* TiZrHf<sub>2</sub>O<sub>8</sub> in Pm, [001] axis strained by +3%, remaining dimensions unchanged: r²SCAN orientationally averaged effective hole mass (harmonic average) 3.046 m₀
* Na2ZnSiSe4 in I-4, at 6 GPa: TASK orientationally averaged effective hole mass (harmonic average) 0.589 m₀
* BeCd5S6 in P3m1: r²SCAN orientationally averaged effective hole mass (harmonic average) 0.494 m₀
* C<sub>6</sub>H<sub>4</sub>ClNO in P2<sub>1</sub>, P = 1.5 GPa: r2SCAN+D4 (remark: doubtful) orientationally averaged effective hole mass (harmonic average) 4.957 m₀
* C<sub>17</sub>H<sub>15</sub>NO<sub>4</sub> in P1: r2SCAN+D3(BJ)-ATM (remark: doubtful) orientationally averaged effective hole mass (harmonic average) 5.970 m₀
* Li<sub>2</sub>Si<sub>3</sub>O<sub>7</sub> in Pbcm, under uniaxial strain of -0.8% in the [100] direction: r²SCAN (remark: doubtful) orientationally averaged effective hole mass (harmonic average) 4.857 m₀
* C<sub>3</sub>H<sub>7</sub>NO<sub>2</sub> in P-1, P = 1 GPa: mTASK (remark: doubtful) orientationally averaged effective hole mass (harmonic average) 7.756 m₀
* CsKS in Pnma: GGA-PBEsol orientationally averaged effective hole mass (harmonic average) 1.562 m₀, shear modulus (VRH average) 9.71 GPa, modulus of elasticity (Hill average) 25.07 GPa, polycrystalline Poisson's ratio ν (Hill average) 0.290, longitudinal acoustic velocity (polycrystalline average) 3.130 km/s
* WLiNa<sub>2</sub>O<sub>3</sub>H<sub>3</sub> in R3: GGA-PBEsol (remark: doubtful) orientationally averaged effective hole mass (harmonic average) 7.916 m₀
* HgCs<sub>2</sub>Se<sub>2</sub> in C2/m: AM05 orientationally averaged effective hole mass (harmonic average) 0.818 m₀
* ordered AlP<sub>0.2</sub>Sb<sub>0.8</sub> in I-4, P = 1.5 GPa: r²SCAN orientationally averaged effective hole mass (harmonic average) 0.269 m₀
* GaBr<sub>2</sub> in C2/m: LDA orientationally averaged effective hole mass (harmonic average) 0.796 m₀